DFT results

Ca2Zr3O8 (R-3m) was studied in hybrid DFT (HSE06), where its calculated lowest direct bandgap equals 5.58 eV.

Within DFT (r2SCAN), FeCo7 (Fm-3m) is found to have a maximum atomic magnetic moment μ_max of 2.93 μ_B, a spontaneous magnetization of 2.06 T, an abs(P(EF)) of 59 % and an energy advantage of parallel spin alignment over the best alternative arrangement of 182 meV per magnetic atom.

Within DFT (r2SCAN), KNb5O13 (100) (Fmmm) is found to have a surface energy per unit area of 0.33 J/m2.

Within DFT (r2SCAN), Hf3TeO8 (P21/c) is found to have a B0 of 88 GPa.

Within r2SCAN+U, a neutral O vacancy (V_{O}) in K3Li6BaMn2O8 (C2/c) is found to have a total magnetic moment change ΔM upon vacancy formation of 0.00 μ_B.

Within DFT (r2SCAN), BaHf2TiN4 (R-3m) is found to have a V/N of 12.9 Å^3/atom.

Within DFT (r2SCAN), Tl2Ba3Mo3Re2O20 (I41/a) is found to have a ⟨γ⟩_Wulff of 0.25 J/m2, an area fraction of the dominant facet family in the Wulff shape of 54 %, a Wulff shape flatness of 2.85, a particle elongation (Gibbs–Wulff construction) of 1, a Wulff shape sphericity Ψ of 0.78 and a nanoparticle formation energy (size 5 nm) of -2.273 eV/atom.

Within hybrid DFT (HSE06), Li3Cu2Al3Se6I2 (I-43m) is found to have a calculated lowest direct bandgap of 2.95 eV.